DFT results

PBEsol predicts that the (010) facet of ordered Mg0.5Cd0.5S0.5Se0.5 (space group Pmc21) (7.2 Å thick layer) has an electron affinity (EA) of 4.17 eV.
HISS predicts that the (110) facet of CaC4O4 (space group I41/amd) (7.3 Å thick layer) has an electron affinity (EA) of 2.82 eV.
HISS predicts that the (110) facet of K3NbO2S2 (space group Fmm2) (10.3 Å thick layer) has an electron affinity (EA) of 2.29 eV.
HSE06 gives the (11-20) facet of KIrS2 (space group R-3m) (9.3 Å thick layer) an electron affinity (EA) of 2.79 eV.